First-principles data

compound & space group & system & functional & remark & softest optical mode frequency at q = 0 (negative if unstable) [cm⁻¹] \\
\hline
TiW2TaCo8 & P3m1 & - & MACE-MPA-0 (machine-learned potential) & - & 65.34 \\
C$_{10}$H$_{24}$Cu$_2$N$_4$O$_8$ & P-1 & pressurized to 8 GPa & CHGNet 0.3.0+D3(BJ) (machine-learned potential) & not the ground state & 69.11 \\
Ga4AlInN6 & Cmmm & +1.6% uniaxial strain along [001], other dimensions held & HSE06 & - & -88.00 \\
Mn$_4$Mo$_5$Ti & P4/mmm & - & PET-OMat-S (machine-learned potential) & - & 63.56 \\
C$_5$HfSi$_2$W$_2$ & R3m & - & PET-OMAD-S (machine-learned potential) & - & 43.14 \\
CrNi$_4$Pd$_2$Pt & P4/mmm & - & GGA-PBEsol & not the ground state & 109.4 \\
Pb$_4$SSe$_2$Te & R3m & - & PET-MAD-S 1.6 (machine-learned potential) & - & 31.53 \\
La$_2$NbO$_8$Ta & C2 & - & SevenNet-l3i5 (machine-learned potential) & - & 95.60 \\
GaIn$_3$S$_3$Te & Pm & - & GGA-PBEsol & - & 38.44 \\
Cd$_7$HgS$_7$Se & R3m & - & Stillinger-Weber (force field) & - & 29.73 \\
Pt$_4$Sc$_3$Zn$_2$ & C2/m & - & PET-OMat-S (machine-learned potential) & - & 48.89 \\
LaNa2BiS4 & P2/m & - & MACE-MPA-0 (machine-learned potential) & - & 44.58 \\